LDA on r2SCAN+rVV10 geometries predicts that a shorted capacitor of polar (Pca21) Hf0.5Zr0.5O2 (001) between N-ended TiN(111) electrodes (8 cation planes thick, ordered alloy, rock-salt TiN strained to fit the film, abrupt single-domain model, polarization counted from cubic fluorite, with 1/2 O added and 1/2 H added for each outermost cation at its top interface) (remark: not checked against measurements; an electrode reconstructed; such voltages were far off in lab checks, mostly with the wrong sign) has a built-in potential at zero displacement field (top minus bottom electron barrier) of -0.34 V.

r2SCAN+rVV10 predicts that Co5 adsorbed on the α-cristobalite SiO2(101) surface with 4.9 Si-H groups per nm² (putative global minimum, unreacted with the surface) (remark: this method missed its lab check; may include a change of the surface itself; rests on an intact structure that is metastable against reacting with the surface; the heaped form may be barely stable, or a saddle; the reference is hcp Co, though this method puts fcc lower) has a per-atom energy with the bulk metal as zero of 2.58 eV.

DD-PBE0 on HSE06 geometries gives a F–F defect pair (F_{O}–F_{O}) in θ-Al2O3 (C2/m) (charge +1, spin 1/2, on the O site with 3 Al at a mean 1.83 Å and the O site with 3 Al at a mean 1.79 Å, about C1 symmetry, nucleus: F with 3 Al at 1.85 to 2.12 Å, part of the defect, 1.85 Å from the atom with the most spin) (remark: this charge is never the stable one) a ¹⁹F isotropic hfc constant of 719 MHz, a ¹⁹F dipolar hyperfine coupling T (A∥ = A_iso + 2T) of 55.2 MHz and a spin density integrated over the atom's Voronoi cell of 0.064 electrons.

r2SCAN with a full core hole predicts that an O atom (neighbours In at 2.22 Å (which has 6 O), In at 2.22 Å (5 O), In at 2.25 Å (6 O), In at 2.29 Å (5 O); 2.43 Å from the defect) at an O vacancy (charge +2; the missing O was bonded to 3 In; nearest metals In at 2.3 Å, In at 2.4 Å, In at 2.4 Å, In at 3.2 Å and In at 3.5 Å) in amorphous In-Zn-O with In:Zn = 5:1 (convolved with a 1 eV broadening function, energies calibrated on the observed peak of ZnO) (remark: such values missed their lab check; a learned potential made the glass) has an O K-edge absorption onset at a cross section of 0.25 Mb of 531.26 eV, a centroid energy of the O K-edge absorption spectrum between 528 and 548 eV of 538.23 eV, an O K-edge XAS peak position (1st of 3 peaks) of 532.6 eV, an O K-edge absorption peak energy (2nd of 3 peaks) of 538.7 eV and an O K-edge absorption peak energy (3rd of 3 peaks) of 540.6 eV.

rev-vdW-DF2 gives the dissociation of Al(CH3)3* into Al(CH3)2* and CH3* on the Al-terminated Al3Ta(110) slab precovered by N(CH3)2 at 3.6 per nm² (periodic surface cell of 1.4 square nanometres) (remark: this method missed its lab check on clean surfaces' barriers; the saddle has no imaginary mode on a rigid slab; the layer rearranges into a higher form than its reference, and a lower one may exist; the barrier may be too low, as DFT didn't follow the whole path; the saddle is mainly another motion than the bond's breaking) an Ea,app (from the gas-phase reactant) of 0.32 eV.

CCSD(T)//ωB97X-D3(BJ) gives the gas-phase ion-pair formation e⁻ + Y(vinyl)3 → Y(vinyl)2⁺ + C2H3⁻ + e⁻ (remark: not checked against measurements) a reaction threshold energy from thermochemistry at 0 K of 8.25 eV.

RPBE//rev-vdW-DF2 gives the reaction of adsorbed H2 with adsorbed O to give adsorbed OH and adsorbed H on the (110) surface of RuAl terminated by both Al and Ru (remark: not checked against measurements) a ΔrE for separately adsorbed species of 0.04 eV.

r2SCAN gives vacancy-mediated migration of Cd in CZr (Fm-3m) (on the Zr sublattice, in a pair with one Zr vacancy) (remark: not checked against measurements) an impurity–vacancy binding energy (positive if attractive) of 3.06 eV.

r2SCAN molecular dynamics predicts that the recoil ejection of C from the surface of bare 4H-SiC(11-20) (C sitting 1.56 Å below the top atom, 4-fold coordinated to substrate Si, one run after a 17.77 eV kick straight out along the normal, lateral cell area 1.07 nm², 0 K) has a ΔE_pot at 3.26 fs of 2.67 eV, a ΔE_pot at 6.99 fs of 5.79 eV, a ΔE_pot at 11.15 fs of 7.27 eV, a ΔE_pot at 16.76 fs of 9.94 eV, a ΔE_pot at 23.16 fs of 11.03 eV and a ΔE_pot at 29.9 fs of 10.96 eV.

r2SCAN+rVV10 predicts that the reaction P-O + HCl → P-Cl + H-O of one molecule with one P-O bond in Si28B6P4O75 glass (a borophosphosilicate with Si, B and P in the atomic proportions 14:3:2) (one typical 1.56 Å bond, attacked P coordination: 4 O, leaving O coordination: 1 P + 1 Si, angle at leaving O: 147°, molecule adjacent, before reaction) (remark: the glass is a bond-switching model) has a P···O separation of the attacked centre and the leaving atom of 1.53 Å, a r(P_attacked–Cl_molecule) of 3.44 Å, an interatomic distance between the reacting molecule's Cl and the migrating H of 1.35 Å and a d(O_leaving–H_transferred) of 2.47 Å.

HISS gives an Al–vacancy defect pair (Al_{Ga}–V_{O}) in β-Ga2O3 (C2/m) (3 Ga around the O site (mean 1.91 Å) and 6 O around the Ga site (mean 2.00 Å), M = 0 μ_B for charge +2, 1 μ_B for charge +1, charge +2 in its metastable form) (remark: one charge is never the lowest (negative U); the pair isn't bound at some charges; this method missed its lab check) a transition level ε(1+/2+) measured from the VBM of 3.89 eV and a transition level ε(1+/2+) measured down from the CBM of 1.50 eV.

LDA gives rock-salt CaO with 2 Zn for Ca in 16 formula units (one quasi-random cell, stress-free, space group Fmmm, pseudocubic axes a ≤ b ≤ c, single domain at 0 K and fixed strain) (remark: not checked against measurements; functionals disagree on whether it's polar) a large-signal permittivity along c over ±1 MV/cm of 33.5, a polarization change ΔP along c under an applied field of 1 MV/cm of 2.87 μC/cm² and a Wst (1 MV/cm, E ∥ c) of 1.40 J/cm³.

r2SCAN + T-matrix and Boltzmann transport gives a B substitutional on N in α-GaN (charge state -1, 1 unpaired electron, free-carrier scattering neglected, defect concentration 1×10²⁰ cm⁻³, directionally averaged) (remark: this method missed its lab check on dopants that give free carriers; the defect's scattering is probably a little low; leaves out scattering by the defect's spin or reorientation; the change in the bonds probably reaches beyond the atoms calculated) a κ_lat at 300 K with boundary scattering (L = 20 nm) of 16.9 W/mK, a κ_lat at 300 K with boundary scattering (L = 100 nm) of 37.1 W/mK and a κ_lat at 300 K with boundary scattering (L = 1000 nm) of 64.1 W/mK.

PBEsol on r2SCAN geometries predicts that vacancy-mediated migration of Si in N3Nb4 (I4/mmm) (on the Nb sublattice, in a pair with one Nb vacancy) (remark: not checked against measurements) has an impurity–vacancy binding energy (positive if attractive) of 0.58 eV.

PBEsol ΔSCF on r2SCAN+rVV10 geometries gives a C atom (in CH3S; bonded to 3 H and S) of reacted MeSH (split into CH3S (on Rh) and H (on Rh)) on pristine rhodium (111) substrate (at a coverage of 1.01/nm²) (remark: not checked against measurements; other products may be lower) a core-level C 1s binding-energy shift (relative to C bonded to 3 H and S in gaseous MeSH, after adding the adsorbate-free surface's work function) of -1.39 eV.

HSE06 predicts that a C–F defect pair (C_{Si}–F_{i}) in c-Si (net magnetization 1 μB (q = 0), 0 μB (q = -1), metastable geometry for q = -1) (remark: one charge is never the lowest (negative U); one charge would lose its carrier to a band; from an extrapolated curve; such values missed their lab check) has a Franck–Condon relaxation energy in charge state -1 after a vertical transition from charge state 0 of 0.13 eV and a Huang–Rhys S of the final charge state -1 after a vertical transition at the geometry of charge state 0 of 5.2.

RPBE gives N diffusion in bulk fcc Ir (remark: the same calculation in r2SCAN missed its lab check) an interstitial N hop barrier of 2.01 eV.

r2SCAN on HSE06 geometries predicts that F on O's site next to Ti on Mg's site in MgO (Fm-3m) (charge 0, spin 3/2, about Cs symmetry, nucleus: Ti with 5 O at 2.22 to 2.23 Å and 1 F at 2.28 Å, part of the defect and with the most spin) (remark: not checked against measurements) has an e²qQ/h of ⁴⁷Ti of 33.0 MHz.

r2SCAN predicts that substitutional Cu on an In site near the amorphous HfO2/amorphous In3GaZn2O8 interface (0.6 Å into the amorphous In3GaZn2O8 from interface 2, at a site bonded to 6 O, Fermi level at the VBM of amorphous In3GaZn2O8, against fcc Cu and tetragonal In) (remark: one site in one model; not converged with the cell's size; not checked against measurements) has a formation energy of the 0 charge state of 3.68 eV.

HSE06 on r2SCAN geometries predicts that an O atom (bonded to 1 Ga and 3 Zn; 2.65 Å from the defect) at an O vacancy holding one H (charge -1; as H on metal; the missing O was bonded to 1 Ga and 2 Zn; nearest metals Zn at 1.3 Å, Zn at 2.0 Å, Ga at 2.7 Å, Ga at 3.2 Å and Ga at 3.4 Å) in amorphous Ga-Zn-O with Ga:Zn = 1:2 (remark: such values missed their lab check; a learned potential made the glass; metals trap two of the electrons, and in HSE06 such forms are almost never as stable as charge +1) has a C_Q(¹⁷O) of -3.47 MHz.

LC-ωPBE-D3(BJ)/SMD//B3LYP-D4 predicts that the aqueous cleavage of the Ti-O bond of TiF3-OSi(OH)3 (a cluster model of a silicate of Ti) by acid hydrolysis with H3O⁺ (3 further explicit waters, etchant at 1 mol/L, hydrolysis) (remark: this method missed its lab check; includes the metal's uptake of water; the metal may hold too few waters; forms with a further bridge, which can be much lower, were left out) has a Gibbs free energy of association of the separated reactants into the reactant complex at 25 °C of -1.8 kJ mol⁻¹, a Gibbs free energy of activation for Ti–O bond cleavage at 25 °C relative to the separated reactants of 48.3 kJ mol⁻¹ and a ΔG(separated reactants → product complex) at 25 °C of -0.9 kJ mol⁻¹.

HSE06 gives a F–Y defect pair (F_{O}–Y_{Zr}) in ordered Hf0.5Zr0.5O2 (Pc) (ordered alloy, lowest-energy configuration for each charge state) (remark: not checked against measurements) a relaxation volume in charge state 0 of 6.3 Å3, a biaxial strain coefficient of the formation energy, (001) plane, tensile strain positive, charge state q = 0 of -106 meV/% and a strain derivative of the defect formation energy under uniaxial tension along [100], charge state 0 of -32 meV/%.

a mean-field microkinetic model on r2SCAN+rVV10//rev-vdW-DF2 (worse than guessing on published processes) gives three-reactant thermal ALD of ruthenium on the Ru(0001) facet, with a RuCl4 dose, then an O2 dose, then a H2 dose (doses: 10 Pa for 2 s then 100 Pa for 10 s then 100 Pa for 10 s, with 5 s purges) (remark: this model missed its lab check; the precursor may be bound too weakly, as this method favours another spin; self-limited growth) a net growth per cycle (GPC) of Ru at 200 °C of 0.19 atoms/nm².

transition-state theory with Eckart tunneling on PW6B95-D3(BJ)//ωB97X-D3(BJ) gives the gas-phase abstraction Sc(Me-amd)3 + OH → Sc(CH3NC(CH2)NCH3)(Me-amd)2 + H2O (Me-amd: N,N'-dimethylacetamidinate) (remark: not checked against measurements; overstated, as the saddle lies below the reactants) a log10(k∞/cm³ molecule⁻¹ s⁻¹) at 100 °C of -11.7, a log10(k∞/cm³ molecule⁻¹ s⁻¹) at 200 °C of -12.2, a log10(k∞/cm³ molecule⁻¹ s⁻¹) at 300 °C of -12.4 and a log10(k∞/cm³ molecule⁻¹ s⁻¹) at 400 °C of -12.6.

r2SCAN gives Bi at an interstitial site in N6Ta5 (P6_3/mcm) (remark: not checked against measurements; the ideal crystal is unstable in this method; it pushes an atom of Ta off its site) a solution energy of Bi relative to bulk Bi of 8.07 eV.

LDA gives a bilayer of α-In2Se3-type Ga2Te3 (fourfold side down) on α-In2Se3-type Ga2Te3 (fourfold side up) in AcBbA CbBaC stacking (site letters run upward through the stack, cations lowercase and anions uppercase) (remark: not checked against measurements; rough, as the gap is nearly or fully closed; a layer's own planes slip at some shifts, so it may keep its form only by symmetry; a layer's own planes begin to slip between the stable stackings) an energy relative to AcBbA BaAcB stacking of -10.44 meV per unit cell.

ωB97M-V//r2SCAN+rVV10 predicts that EtSH adsorbed on bare tetragonal SrTiO3(001), SrO-ended (coverage 0.83 per nm², reacted: split into C2H5S (on Sr) and H (on O), 1 S-H bond opened) (remark: not checked against measurements; the real surface's reconstruction is left out; other products may be lower) has a reactive adsorption energy from the gas (negative if exothermic) of -1.88 eV.

rev-vdW-DF2 predicts that the elementary step Ni(CO)4* → Ni(CO)3* + CO* over the Si termination of NiSi2(111) covered by an additional 15.6 Si atoms per nm² (periodic surface cell of 1.15 square nanometres) (remark: this method missed its lab check on clean surfaces' barriers; it binds differently on the clean surface) has a ΔΔE_TS (covered − clean, each vs. gas phase) of 0.26 eV.

DD-PBE0 on HSE06 geometries gives a Nb–Zr defect pair (Nb_{Hf}–Zr_{Hf}) in m-HfO2 (charge 0, spin 1/2, about C1 symmetry, nucleus: Nb with 7 O at 2.00 to 2.26 Å, part of the defect and with the most spin) (remark: not checked against measurements) a CQ(⁹³Nb) of 122 MHz.

r2SCAN with semicore states gives an O atom (bonded to 2 In, 1 Ga and 1 Zn at 1.93 to 2.17 Å) in amorphous In-Ga-Zn oxide (In:Ga:Zn = 3:2:1) (defect-free, quenched sample 3) (remark: such values missed their lab check; a learned potential made the glass) a C_Q(¹⁷O) of 2.64 MHz.

harmonic transition-state theory on rev-vdW-DF2 predicts that the splitting of surface-bound SiH3I into surface-bound SiH3 and one iodine adatom on the nickel/silicon-terminated (010) face of NiSi (b the shortest axis, c the longest) (remark: this method missed its lab check on barriers; it probably has a faster way to split) has a decadic logarithm of the forward rate coefficient in s⁻¹ at 200 °C of 12.4, a decadic logarithm of the forward rate coefficient in s⁻¹ at 300 °C of 12.5, a decadic logarithm of the forward rate coefficient in s⁻¹ at 400 °C of 12.5 and a log10 of the reaction probability per gas-surface collision at 300 °C of 0.0.

ωB97M-V//ωB97X-D3(BJ) predicts that the gas-phase dissociation WCl5(OtBu) → WCl5 + OtBu (remark: not checked against measurements) has a BDE(0 K) of 2.81 eV.